P3Cl14Br (space group I4/m) was studied in r2SCAN, where its mean atomic volume equals 26 Å³/atom.

MnIrNiAl (space group Pmmm) was studied in PBEsol, where its mean atomic volume equals 13 Å³/atom.

Within PET-OMAD-S (machine-learned potential), TaRuCo2 (space group P4/mmm) (+2.4% uniaxial strain parallel to [100]) is found to have a mean atomic volume of 13 Å³/atom.

Within PBEsol, Y2Ga2Ti2N (space group I4/mmm) is found to have a mean atomic volume of 21 Å³/atom.